PBE0-D3(BJ)/SMD//B3LYP-D4 with no outer waters and a literature proton hydration energy predicts that the aqueous deprotonation reaction [In(C2H6O7P2)(H2O)4]⁺ → [In(C2H6O7P2)(OH)(H2O)3] + H⁺ (ligand, in any protonation state: 1-hydroxyethane-1,1-diphosphonate) (remark: the same calculation in ωB97M-V/SMD missed its lab check; the method's mean absolute error on like measurements is 4.1 log units) has a pK_a at 25 °C of 3.5.
r2SCAN+rVV10 predicts that the reaction Al-N + H2 → Al-H + H-N of one molecule with one Al-N bond in glassy AlN (one typical site: 1.97 Å bond, attacked Al with 4 N neighbors, leaving N with 4 Al neighbors, angles to the bond 89°, 107° and 112°) (remark: a learned potential made the glass; other bonds change too; leaves out any barrier to the bond's final parting) has a zero-point vibrational energy (ZPVE) correction to the saddle-point energy relative to the free molecule and the gas-free glass of 0.16 eV.
PBEsol ΔSCF on HSE06 geometries predicts that an O atom (bonded to 2 Si at 1.62 to 1.63 Å with an angle of 137°; 5.7 Å into the amorphous SiO2 from the interface) in a stack of SiO2/Si0.5Ge0.5(001) stack (unstrained substrate) (remark: atoms' shifts narrowly missed their lab check; one small model of the interface; the alloy is an ordered stand-in) has an O 1s CLS vs. mean BE inside a-SiO2 of -0.02 eV, an initial-state ΔBE(O 1s) vs. mean line in the a-SiO2 interior of 0.05 eV and a final-state contribution to the O 1s core-level shift relative to the mean line inside the amorphous SiO2 of -0.07 eV.
r2SCAN meta-GGA predicts that an O atom (bonded to 2 In and 1 Zn; to 3 In and 1 Zn without the defect; 2.92 Å from the defect) at an O vacancy holding one H (charge -1; as H on metal; the missing O was bonded to 2 In and 2 Zn; nearest metals Zn at 1.9 Å, In at 1.9 Å, Zn at 2.3 Å, In at 2.6 Å and Zn at 3.7 Å) in amorphous multicomponent oxide with In, Ga and Zn cations in a mole ratio of 2:1:3 (remark: such values missed their lab check; a learned potential made the glass; it may ionize in a larger cell; metals trap two of the electrons, and in HSE06 such forms are almost never as stable as charge +1) has a nuclear quadrupole coupling constant C_Q of ¹⁷O of -4.25 MHz and an EFG asymmetry parameter η of 0.80.
ωB97X-D3(BJ) gives gaseous LaCl3(SMe2)⁻ (doublet, anion of: trichloro(dimethyl sulfide)lanthanum) a ZPE of 2.185 eV.
ωB97M-V//PBE0-D3(BJ) gives the gas-phase reaction SeMe(SH) → SeMe + SH (remark: not checked against measurements) a BDE_298 of 234.5 kJ/mol, a free energy change ΔG for the reaction at 298 K, 1 bar of 195 kJ/mol, a free energy change ΔG for the reaction at 500 K, 1 bar of 167 kJ/mol and a free energy change ΔG for the reaction at 700 K, 1 bar of 140 kJ/mol.
r2SCAN with half a core hole predicts that a hydroxyl's O at interstitial H (charge +1) in low-density a-InGaZnO4 (ρ = 4.75 g/cm³) (remark: such values missed their lab check; a learned potential made the glass; some sites include a lasting rearrangement of the glass) has a shift of the onset of the O K-edge absorption (relative to the same atom without the defect, mean over the 3 sites where it's bonded to 2 In) of 2.16 eV, an E_onset(defect) − E_onset(defect-free) for the O K edge of the same atom, averaged over the 3 sites bound to 2 In and 1 Zn of 2.37 eV, an E_onset(defect) − E_onset(defect-free) for the O K edge of the same atom, averaged over the 6 sites bound to 1 In and 2 Zn of 2.26 eV, an O K-edge XAS center-of-mass shift vs. the same atom with no defect (avg. of 16 sites) of 1.32 eV, an O K-edge XANES centroid shift vs. the same atom without the defect (min of 16 sites) of 1.00 eV and an O K-edge absorption centroid shift relative to the same atom without the defect, maximum over 16 sites of 2.06 eV.
r2SCAN ΔSCF on r2SCAN+rVV10 geometries predicts that a surface O atom (bonded to Hf, and to C of the adsorbate; 0.4 Å above the adsorbate-free surface's top heavy atom) beside reacted acetic acid (split into C2H3O (on Hf and O) and OH (on Hf)) on HfO2(001) (monoclinic, clean surface) (coverage 0.95 × 10¹⁴ cm⁻²) (remark: its lab check passed, but had no case like this; the surface is metastable, as it has a lower form; other products may be lower) has an O 1s core-electron binding energy (CEBE) from the adsorbate-free substrate's vacuum level on a scale anchored to one measured line of 538.23 eV, a ΔBE(O 1s) vs. the substrate peak of 2.18 eV, an initial-state contribution to the substrate-referenced oxygen 1s binding-energy shift of 1.22 eV and a final-state relaxation term in BE(O 1s) − BE(substrate O 1s) of 0.96 eV.